We ran r²SCAN+U (U by linear response) on caesium nickel bromide (CsNiBr3) [P63/mmc, #194] (element: Ni) and found that its r2SCAN+U band gap (own U, no V) is 3.38 eV.

We ran r²SCAN+U (U by linear response) on NaV2F6 [P42/mnm, #136] (element: V) and found that its r2SCAN+U band gap (own U, no V) is 3.09 eV.

We ran r²SCAN+U (U by linear response) on CuNiF5 [C2, #5] (element: Cu) and found that its r2SCAN+U band gap (own U, no V) is 1.39 eV.